- Sc3CuZn3Si2 (P-62m): vdW-DF-cx density of electronic states g(E) within roughly 0.4 eV on either side of the Fermi level 0.318 states/eV per atom
- Hf4 N8 Zr3 (C2/m), B_i^{×} center, 30-atom supercell, elemental reference states: HSE06 (remark: doubtful: it includes the strain energy of another functional's geometry) ΔE_f 2.6 eV